Calculated properties

The Fᵢ defect in Ta1 Te4 (space group P4/mcc) was studied in r²SCAN+rVV10, where its interstitial fluorine binding energy equals 2.76 eV, its ΔV on adding one F atom equals 3.6 Å³ and its M_tot(host cell + one F atom) − M_tot(host cell) equals 0.00 μ_B.